First-principles data

[PBEsol] ordered Mg₀.₅Cd₀.₅Te (R3m): energy relative to the Cm structure = -2.65 meV/atom
[PBEsol] wurtzite Si₀.₅Ge₀.₅: energy relative to the Cm structure = 19.36 meV/atom
[vdW-DF-cx] ordered Mg₀.₅Zn₀.₅O (R3̄m): energy relative to the Cm structure = -68.94 meV/atom